First-principles data

Co2MnW (Fm-3m) by r²SCAN -> largest local moment 3.52 Bohr magnetons, saturation magnetic polarisation Js 1.54 T, absolute spin polarisation at the Fermi level 34 %, energetic preference for ferromagnetism over the lowest-lying alternative ordering 123.2 meV per magnetic atom
NaCl-type neptunium monotelluride by r2SCAN+rVV10 -> average volume per atom 30.8 A^3/atom
LiGdCl4 (I41/a) by r²SCAN -> largest local moment 6.97 Bohr magnetons, saturation magnetic polarisation Js 0.59 T, energetic preference for ferromagnetism over the lowest-lying alternative ordering 0.0 meV per magnetic atom
zinc-blende lithium iodide by r2SCAN+rVV10 -> G-modulus 5 GPa, modulus of elasticity 15 GPa; vs experimental value: LiI (NaCl structure, Fm-3m): Young's modulus = 27.45 GPa (polycrystal, 298 K, Voigt-Reuss-Hill average of single-crystal constants, from single-crystal elastic constants); LiI (rock salt, Fm-3m): shear modulus = 10.89 GPa (single crystal, 295 K, Hill average of single-crystal constants, ultrasonic pulse)
MoKCs2F6 (Fm-3m) by r²SCAN -> mass per unit volume 4.39 g cm⁻³, formation energy ΔEcp relative to the most competing phases -61 meV per atom, cohesive energy 4.26 eV atom⁻¹; vs experimental value: density = 4.32 g/cm³ (elpasolite, powder)
Ga2ZnCo (P4_2nm) by GGA-PBE -> total magnetic moment per atom 0.00 μ_B/atom
zincochromite (zinc chromite) by r2SCAN+U -> mass per unit volume 5.36 g cm⁻³, formation energy ΔEcp relative to the most competing phases -76 meV per atom; vs experimental value: density = 5290 kg/m³
Sc2YB6 (P6/mmm) by r²SCAN -> mass per unit volume 4.20 g cm⁻³, cohesive energy 6.28 eV atom⁻¹, electronic DOS g(EF) 0.284 per eV per atom